Simulation summary

formula & symmetry & case & theory & remark & result \\
\hline
RhNiCu$_{2}$(010) surface & C2/m & 6.4 Å thin film & r²SCAN & - & average DOS within approximately ±0.2 eV of the Fermi level 0.848 states/eV per atom; spin polarization around the Fermi energy -57.36 %; highest spin moment of any atom 1.009 Bohr magnetons \\
BaMg$_{2}$PtAu(100) surface & I4mm & 4.4 Å thin film & HSEsol & - & calculated energy gap 0.00 eV \\
YMnGeO$_{5}$ & P$\bar{1}$ & neutral manganese vacancy (VMn) (site 1 of 2), 32 atoms/cell & r²SCAN & - & average outward breathing displacement of the defect's nearest neighbours 0.152 angstrom; maximum host-atom displacement Δr$_{max}$ 0.356 angstrom \\
KAgCdSe2 & P-1 & - & HSE06 & - & calculated maximum bandgap in the neighbourhood of the Fermi energy 2.495 eV; calculated energy separation between the highest filled and lowest empty states 2.495 eV \\
Y$_{2}$Hf$_{2}$N$_{3}$(010) surface & C2/m & 8.4 Å thin film & HISS & - & average DOS within approximately ±0.2 eV of the Fermi level 0.383 states/eV per atom \\
NbRhCo$_{4}$ & F$\bar{4}$3m & neutral antisite niobium on the cobalt sublattice (NbCo), 24 atoms/cell & PBEsol & - & average DOS within approximately ±0.4 eV of the Fermi level 1.288 states/eV per atom; spin polarization around the Fermi energy -43.73 %; net spin magnetic moment per cell 16.69 Bohr magnetons; highest spin moment of any atom 1.356 Bohr magnetons \\
Cs$_{3}$TaS$_{2}$Se$_{2}$ & Fmm2 & - & LDA & - & average volume per atom 35.1 Å³ per atom \\
AgAuS2 & P-1 & Zn substituting for Ag, 1 in 9 & r2SCAN+rVV10 & doubtful: it includes the strain energy of another functional's geometry & ΔE$_{sub}$ -0.62 eV \\